Computed values

Ag10NiPdSn4 (Fmm2) / DFT-r2SCAN / density of states within about 0.4 eV of the Fermi level 0.331 states/eV per atom / energy of mixing from Ag5NiSn2 and Ag5PdSn2 in the Pmm2 structure -0.172 meV/atom
V2CN (P4/mmm), W at the vanadium position (W(V)) (next to 4 C and 2 N), 1 in 16 / DFT-r2SCAN / density of states within about 0.4 eV of the Fermi level 0.662 states/eV per atom
Rh6PbGe (P-6m2), neutral Rh vacancy (site 2 of 2), 24-atom cell / DFT-PBE / density of states within about 0.4 eV of the Fermi level 1.027 states/eV per atom
TiMo2 (Fmmm), Zr at the Ti position (Zr(Ti)), 12.5% Zr / DFT-PBEsol / density of states within about 0.4 eV of the Fermi level 0.954 states/eV per atom
HfTaCr4N6 (P3m1) / DFT-PBE (remark: not the ground state) / density of states within about 0.4 eV of the Fermi level 0.537 states/eV per atom / spin polarisation near the Fermi level 29.80 % / largest spin moment on one atom 1.718 μB
hexagonal MnNiGe / DFT-r2SCAN / density of states within about 0.4 eV of the Fermi level 0.540 states/eV per atom / spin polarisation near the Fermi level -38.30 % / largest spin moment on one atom 3.592 μB
HfTa4Nb2C7 (R3m), P at the C position (P(C)) (site 2 of 7), 4.76% P / DFT-PBEsol / density of states within about 0.4 eV of the Fermi level 0.315 states/eV per atom
NbWSe3Te (Pm) / vdW-DF-C09 / density of states within about 0.4 eV of the Fermi level 0.431 states/eV per atom
Hf3Ru3BiAsP (P-6) / DFT-PBE / density of states within about 0.4 eV of the Fermi level 0.488 states/eV per atom
PbGeSi6C6Sn2 (Pm) / DFT (LDA) / density of states within about 0.4 eV of the Fermi level 0.169 states/eV per atom
PbSnSe2Te (R3m) / optB88-vdW / density of states within about 0.4 eV of the Fermi level 0.474 states/eV per atom
ZrTiTe4 (P2/m) / PBE+D3(BJ) / density of states within about 0.4 eV of the Fermi level 0.436 states/eV per atom
HfTaNbC3 (P-3m1) / SCAN / density of states within about 0.4 eV of the Fermi level 0.256 states/eV per atom
ZnSiAs2 (R3m), Sb at the Zn position (Sb(Zn)), 1 in 7 / revPBE / density of states within about 0.4 eV of the Fermi level 0.234 states/eV per atom
Zr2FeCo3 (R-3m), Na at the Zr position (Na(Zr)), 25% Na / DFT-PBEsol / density of states within about 0.4 eV of the Fermi level 1.105 states/eV per atom / spin polarisation near the Fermi level -33.53 % / net spin moment of the cell 8.269 μB / largest spin moment on one atom 2.206 μB
fcc Cu, substitutional Zn dopant (Zn(Cu)), 1 in 27 / DFT-PBE / density of states within about 0.4 eV of the Fermi level 0.309 states/eV per atom
Ti3NbN4 (Cmmm), C substituting for N (next to 1 Nb and 5 Ti), 12.5% C / DFT-r2SCAN / density of states within about 0.4 eV of the Fermi level 0.386 states/eV per atom
PbSnZnSe3 (P3m1) / rev-vdW-DF2 / density of states within about 0.4 eV of the Fermi level 0.095 states/eV per atom
ordered Hf0.5Ti0.5S0.5Se1.5 (Pm) / PBE+D3(BJ) / density of states within about 0.4 eV of the Fermi level 0.233 states/eV per atom
Li2CdSn (Fm-3m) / LAK (remark: doubtful) / density of states within about 0.4 eV of the Fermi level 0.237 states/eV per atom
Ni2CdO4 (I41/a), Li substituting for Cd, 1 in 4 / DFT-PBEsol / density of states within about 0.4 eV of the Fermi level 0.398 states/eV per atom / spin polarisation near the Fermi level 65.35 % / net spin moment of the cell 6.918 μB / largest spin moment on one atom 0.656 μB
WSiC2 (P63mc) / DFT-PBEsol / density of states within about 0.4 eV of the Fermi level 0.390 states/eV per atom
Ni6BSi2 (P-62m) / DFT-PBEsol / density of states within about 0.4 eV of the Fermi level 0.457 states/eV per atom
ZrNb3C2N2 (P3m1), neutral H at an interstitial site (H(i)), 32-atom cell / LAK / density of states within about 0.4 eV of the Fermi level 0.330 states/eV per atom
ScOs2 (P63/mmc), Mg at the Sc position (Mg(Sc)), 1 in 12 / DFT-r2SCAN / density of states within about 0.4 eV of the Fermi level 0.837 states/eV per atom
In3PSb2 (P3m1), Hg at the In position (Hg(In)) (next to 4 Sb), 1 in 12 / DFT-PBEsol / density of states within about 0.4 eV of the Fermi level 0.142 states/eV per atom
ZrTi2N3 (P-3m1), Nb at the Ti position (Nb(Ti)), 1 in 8 / DFT-PBE / density of states within about 0.4 eV of the Fermi level 0.390 states/eV per atom
Na2IrO3 (C2/m) / WC / density of states within about 0.4 eV of the Fermi level 0.463 states/eV per atom / spin polarisation near the Fermi level -45.33 % / largest spin moment on one atom 0.462 μB; vs expt.: ordered moment = 0.22 μB (for Ir, zigzag order, neutron diffraction)
Hf2VC3 (P2/m), Sc at the Hf position (Sc(Hf)) (site 2 of 3), 25% Sc / DFT (LDA) / density of states within about 0.4 eV of the Fermi level 0.300 states/eV per atom
ordered Si0.5Ge0.375Sn0.125 (P3m1), P at the Sn position (P(Sn)), 1 in 4 / GFN1-xTB (tight binding) / density of states within about 0.4 eV of the Fermi level 0.180 states/eV per atom
ordered Si0.5Ge0.2Sn0.3 (R3m) / SCAN / density of states within about 0.4 eV of the Fermi level 0.055 states/eV per atom
TiWCo6 (P4/mmm) / DFT-r2SCAN / density of states within about 0.4 eV of the Fermi level 0.821 states/eV per atom